First-principles data

At the r2SCAN level, a Zn atom (with a share of the trapped electrons; neighbours O at 1.95, 2.01 and 2.05 Å; nearest metal In at 2.64 Å; 5.38 Å from the defect) at interstitial H (charge -1; as a hydroxyl; nearest metals Ga at 2.5 Å, In at 2.8 Å, Zn at 3.1 Å, Ga at 3.2 Å and Zn at 5.4 Å) in amorphous InGaZnO4 of low density (5.24 g/cm³) (remark: such values missed their lab check; a learned potential made the glass; it may ionize in a larger cell; metals trap two of the electrons, and in HSE06 such forms are almost never as stable as charge +1; includes a lasting rearrangement of the glass) shows a ⁶⁷Zn NQCC (C_Q) of 20.2 MHz and a quadrupolar asymmetry parameter ηQ of 0.55.
According to HSE06 on r2SCAN geometries, a Zn atom (bonded to 4 O; 2.97 Å from the defect) at an O vacancy (charge +2; the missing O was bonded to 4 In; nearest metals In at 2.1 Å, In at 2.3 Å, In at 2.3 Å, In at 2.6 Å and Zn at 3.0 Å) in amorphous In-Zn mixed oxide with a molar In-to-Zn ratio of 1:1 (remark: such values missed their lab check; a learned potential made the glass) has a ⁶⁷Zn NQCC (C_Q) of -13.2 MHz.
According to r2SCAN, a Zn atom (neighbours O at 1.97, 1.99 and 1.99 Å; H at 1.63 Å; nearest metal Zn at 2.84 Å; 1.63 Å from the defect) at interstitial H (charge -1; as H on metal; nearest metals Zn at 1.6 Å, Zn at 1.7 Å, Ga at 3.1 Å, In at 3.3 Å and In at 3.3 Å) in amorphous In-Ga-Zn oxide (In:Ga:Zn = 3:1:2) (remark: such values missed their lab check; a learned potential made the glass; usually not the lowest form at this charge; the sign means little, as η is near 1) has a ⁶⁷Zn NQCC (C_Q) of 13.0 MHz and a quadrupolar asymmetry parameter ηQ of 0.92.
According to HSE06 on r2SCAN geometries, a Zn atom (with a share of the trapped electrons; neighbours O at 1.96 and 1.97 Å; nearest metal Zn at 2.42 Å; 1.66 Å from the defect) at an O vacancy holding one H (charge -1; as H on metal; the missing O was bonded to 4 Zn; nearest metals Zn at 1.5 Å, Zn at 1.7 Å, In at 2.1 Å, Zn at 2.7 Å and Zn at 3.3 Å) in amorphous In-Ga-Zn oxide (In:Ga:Zn = 1:1:4) (remark: such values missed their lab check; a learned potential made the glass; it may ionize in a larger cell; metals trap two of the electrons, and in HSE06 such forms are almost never as stable as charge +1) has a ⁶⁷Zn NQCC (C_Q) of 38.8 MHz and a quadrupolar asymmetry parameter ηQ of 0.35.